DFT results

Within DFT (r2SCAN), monoclinic Ag2AlInTe4(101) surface [#7] is found to have a surface energy of 0.31 J m-2.
Within r2SCAN+rVV10, the (10-11) surface of Co4Sb9As3 [R3] (no spin) (remark: may be polar) is found to have a surface energy of 1.19 J m-2.
rhombohedral AlBNP(01-12) surface [#160] was studied in r2SCAN+rVV10, where its surface energy equals 1.99 J m-2.
triclinic Cl5CsI2(110) surface [#2] was studied in r2SCAN+rVV10, where its surface energy equals 0.15 J m-2.
rhombohedral Cu37Ga9Si6(01-12) surface [#160] was studied in DFT (r2SCAN), where its surface energy equals 1.26 J m-2.
Within DFT (r2SCAN), tetragonal Al3Cs3O16SiTi4(001) surface [#111] (remark: perhaps lowered by a distortion) is found to have a surface energy of 1.71 J m-2.
Within DFT (r2SCAN), trigonal As16Ba4Ga4K3Mn12(10-10) surface [#164] is found to have a surface energy of 0.66 J m-2.
hexagonal diplatinum silicide(11-21) surface was studied in DFT (r2SCAN), where its surface energy equals 1.44 J m-2.
monoclinic BO6Sb3(001) surface [#4] was studied in r2SCAN+rVV10, where its surface energy equals 0.14 J m-2.
Within DFT (r2SCAN), tetragonal C8GeSi7(110) surface [#115] is found to have a surface energy of 3.19 J m-2.
tetragonal B2NbTa2(310) surface [#127] was studied in DFT (r2SCAN), where its surface energy equals 3.55 J m-2.
monoclinic K3N3W(11-1) surface [#12] was studied in DFT (r2SCAN), where its surface energy equals 0.34 J m-2.
Within DFT (r2SCAN), the (0001) surface of Mg6GaSi2 [P-3m1] is found to have a surface energy of 0.70 J m-2.
orthorhombic B4NiSm(221) surface [#65] (NM calculation) was studied in DFT (r2SCAN), where its surface energy equals 1.84 J m-2.
tetragonal InRh2Sc(116) surface [#139] was studied in DFT (r2SCAN), where its surface energy equals 1.72 J m-2.
cubic CSc3Zn(310) surface [#221] was studied in DFT (r2SCAN), where its surface energy equals 1.59 J m-2.
Within r2SCAN+rVV10, 1T-niobium(IV) selenide(0001) surface [#164] is found to have a surface energy of 0.21 J m-2.
Within r2SCAN+rVV10, cubic RuTeTi(100) surface [#216] is found to have a surface energy of 1.86 J m-2.
Within DFT (r2SCAN), a (010)-oriented surface of orthorhombic GeO2 (germanium(IV) oxide) [#31] is found to have a surface energy of 0.90 J m-2.
The (110) surface of NiGe2 [Fm-3m] (no spin) was studied in DFT (r2SCAN), where its surface energy equals 0.88 J m-2.
A (01-13)-oriented surface of trigonal SnTe2 (tin ditelluride) [#164] was studied in r2SCAN+rVV10, where its surface energy equals 0.25 J m-2.
orthorhombic CdCu2Se4Ti(010) surface [#31] was studied in DFT (r2SCAN), where its surface energy equals 0.19 J m-2.
tetragonal CdPSb(001) surface [#76] was studied in DFT (r2SCAN), where its surface energy equals 0.29 J m-2.
tetragonal As4BeGaInSn(211) surface [#82] was studied in DFT (r2SCAN), where its surface energy equals 0.78 J m-2.
monoclinic Ga4GeHg2P8Si(001) surface [#3] was studied in DFT (r2SCAN), where its surface energy equals 0.85 J m-2.
Within DFT (r2SCAN), monoclinic Ga2GeN4Zn(230) surface [#7] is found to have a surface energy of 1.82 J m-2.
tetragonal GeTe4(332) surface [#122] was studied in r2SCAN+rVV10, where its surface energy equals 0.33 J m-2.
Within r2SCAN+rVV10, tetragonal GeIn2N4Zn(102) surface [#121] is found to have a surface energy of 1.88 J m-2.
trigonal Na2S2Sr(01-11) surface [#164] was studied in DFT (r2SCAN), where its surface energy equals 0.38 J m-2.
Within r2SCAN+rVV10, the (010) surface of CuMgHg2GaTe5 [C2221] is found to have a surface energy of 0.32 J m-2.
Within DFT (r2SCAN), tetragonal Bi8F6Si(101) surface [#89] is found to have a surface energy of 0.12 J m-2.
Within r2SCAN+rVV10, tetragonal LaOPZn(101) surface [#129] is found to have a surface energy of 1.08 J m-2.